formula & symmetry & system & method & net spin magnetization summed over all Fe sites [electrons] & net spin magnetization summed over all Ga sites [electrons] & net spin magnetization summed over all O sites [electrons] & net spin magnetization summed over all Sn sites [electrons] \\
\hline
beta-Ga₂O₃ & C2/m, #12 & Fe_Ga–Sn_Ga pair, charge +1, spin 5/2, on the Ga site with 6 O at a mean 2.00 Å and the Ga site with 6 O at a mean 2.00 Å, about C1 symmetry & DD-PBE0 on HSE06 geometries & 4.32 & 0.03 & 0.65 & 0.00 \\